Computed values

compound & system & theory & remark & log10 θ_eq of the intact molecule at 250 °C, neglecting reactions \\
\hline
a-SiO2 slab with 4.1 surface OH per nm² & bis(ethylcyclopentadienyl)ruthenium adsorbed on a full inhibitor layer of phenylphosphonic acid (bound by PhPO3H2 + OH* → PC6H6O3* + H2O; 3.4 per nm²), less one molecule per cell,, 1.45 nm² cell, gas at 10 Pa & transition-state theory on optB88-vdW//r²SCAN+rVV10 & not checked against measurements; one patch of a glass that a learned potential made; the slab has a lower form; with estimated vibrations & -5.2 \\